At the r2SCAN+rVV10 level, a free-standing (001) film of 4 cation layers cut from polar orthorhombic (Pca21) Hf0.5Zr0.5O2 (polar axis c, Hf and Zr in alternate planes, with 2 × (O replaced by 2 F) on each face per 26 Å² cell, faces named by its polarization as cut) (remark: not checked against measurements; the film left that phase as it relaxed, and what it became depends on the search) shows a change from the bulk in the spacing between cation layers 1 and 2 (counted from the polarization's positive face) of 11.3 %, a change from the bulk in the spacing between cation layers 2 and 3 (counted from the polarization's positive face) of -7.8 % and a change from the bulk in the spacing between cation layers 3 and 4 (counted from the polarization's positive face) of 11.3 %. According to r2SCAN+rVV10, a free-standing (001) slab of tetragonal (P42/nmc) ZrO$_{2}$ with 6 cation layers (indices defined for lattice constants 3.6, 3.6, 5.2 Å, nothing adsorbed) (remark: this method missed its lab check) has a change from the bulk in the spacing between cation layers 1 and 2 (counted from the surface, mean of both faces) of 1.7 %, a change from the bulk in the spacing between cation layers 2 and 3 (counted from the surface, mean of both faces) of 0.9 % and a change from the bulk in the spacing between cation layers 3 and 4 (counted from the surface, mean of both faces) of 0.6 %.